First-principles data

According to DFT-HSE06, FeSn(BO3)2 in R-3 (remark: the magnetic order is undecided) has a net magnetic moment μ of 0.00 μ_B/atom.
At the the study of adsorption in HSE06 (starting from r2SCAN+rVV10's structures) level, the (0001) surface of ScInSe2 in R-3m shows a HSE06-calculated hydrogen adsorption energy ΔE_H of 1.31 eV.